Simulation summary

RbK2CrF7 (P4/mbm, No. 127) by PBE+U → net moment 0.2 μB/atom